Computed values

A (110)-oriented surface of Ti4Fe5Al (P4/mmm, tetragonal) (4.1 Å film) was studied in PBEsol+DMFT, where its calculated energy gap equals 0.00 eV. Within optB88-vdW, Mo3Co3Al2 (R32, rhombohedral) is found to have a calculated energy gap of 0.00 eV. The (110) surface of HfZr4Zn (P4/mmm) (6.6 Å film) was studied in HSE, where its calculated energy gap equals 0.00 eV. PtAu3 (I4/mmm) was studied in r2SCAN+SOC, where its calculated energy gap equals 0.00 eV.